First-principles data

Calculations on an ordered monolayer of the phosphonic acid C6H7O3P (R-PO(OH)2 → RPO3* + H2, R = phenyl) on clean Au(111) (surface density 4.58 molecules per nm², 2 in each cell) with optB88-vdW on rev-vdW-DF2 geometries (remark: not checked against measurements; noisy by about 0.05 eV; without the herringbone reconstruction) yield a substrate work function before coating of 5.50 eV.